Calculated properties

Q: What does HSE06 give for a nearest-neighbor Y_Hf–Liᵢ pair in m-HfO₂ (charge -1, spin 1/2, about C1 symmetry, nucleus: Hf with 7 O at 2.08 to 2.26 Å, 3.21 Å from the atom with the most spin) (remark: hardly checked against measurements for such a metal; this charge is never the stable one; the orbital term is left out, and may be large; the isotropic part lacks core polarization)?
A: The principal ¹⁷⁷Hf hyperfine value (smallest in size) is -4.46 MHz, the principal ¹⁷⁷Hf hyperfine value (middle in size) is -20.1 MHz and the principal ¹⁷⁷Hf hyperfine value (largest in size) is -22.8 MHz.